Task: estimate the r²SCAN result for a free-standing 0.7 nm thick (110) film of Ta in Im-3m (3 atomic layers, with 6.5 Cl atoms/nm² adsorbed in an ordered layer on the top face).
Answer: adsorption height of Cl relative to the highest film atom 1.84 Å and closest contact distance from adsorbed chlorine to any tantalum atom 2.57 Å